Formula & Space group & Case & Method & Remark & Energy of the lowest plasmon for the best-conducting or the mean polarisation [eV] \\
\hline
Pt$_{2}$In$_{3}$ & P-3m1 & wavelength: 633, thickness: 10 & r²SCAN+rVV10, for the best-conducting or the mean polarisation & above a zero of ε1 at 1.48 eV that is too damped to count & 12.30 \\
La$_{3}$Y$_{2}$Bi$_{3}$ & P6$_{3}$/mcm & - & r²SCAN+rVV10, for the best-conducting or the mean polarisation & above a zero of ε1 at 0.93 eV that is too damped to count & 13.03 \\
Mg$_{2}$IrSn & P6$_{3}$/mmc & - & r²SCAN, for the best-conducting or the mean polarisation & above a zero of ε1 at 3.14 eV that is too damped to count & 14.59 \\
Zr$_{3}$C$_{2}$ & R-3m & - & r²SCAN+rVV10, for the best-conducting or the mean polarisation & above a zero of ε1 at 0.37 eV that is too damped to count & 16.88 \\
LaBiSb & P4/nmm & - & r²SCAN+rVV10, for the best-conducting or the mean polarisation & above a zero of ε1 at 3.10 eV that is too damped to count & 14.06 \\
Al$_{3}$Se$_{4}$ & P-43m & - & r²SCAN+rVV10, for the best-conducting or the mean polarisation & - & 1.83 \\
Y$_{4}$HgTe$_{3}$ & R-3m & - & r²SCAN+rVV10, for the best-conducting or the mean polarisation & above a zero of ε1 at 2.25 eV that is too damped to count & 15.46 \\
Fe$_{5}$Co$_{3}$ & Im-3m & - & r²SCAN, for the best-conducting or the mean polarisation & above a zero of ε1 at 2.05 eV that is too damped to count & 6.96 \\
Fe$_{2}$CoAl & Immm & - & r²SCAN, for the best-conducting or the mean polarisation & above a zero of ε1 at 2.19 eV that is too damped to count & 17.75 \\
Sc$_{4}$BSe$_{3}$ & Cmmm & - & r²SCAN, for the best-conducting or the mean polarisation & above a zero of ε1 at 0.88 eV that is too damped to count & 18.14 \\
Mg$_{2}$Zn$_{17}$ & R-3m & - & r²SCAN, for the best-conducting or the mean polarisation & - & 12.04 \\
BiSc$_{3}$Te$_{2}$ & R-3m & - & r²SCAN+D4, for the best-conducting or the mean polarisation & above a zero of ε1 at 1.26 eV that is too damped to count & 16.25 \\
Zr$_{2}$PtSi$_{2}$ & Immm & - & r²SCAN, for the best-conducting or the mean polarisation & above a zero of ε1 at 2.20 eV that is too damped to count & 18.54 \\
AlB2-type YSi$_{2}$ & - & - & r²SCAN, for the best-conducting or the mean polarisation & - & 15.82 \\
Zr$_{3}$InC$_{2}$ & P6$_{3}$/mmc & - & r²SCAN, for the best-conducting or the mean polarisation & above a zero of ε1 at 1.27 eV that is too damped to count & 15.96 \\
TiNiGa & P-62m & - & r²SCAN, for the best-conducting or the mean polarisation & above a zero of ε1 at 0.60 eV that is too damped to count & 15.63 \\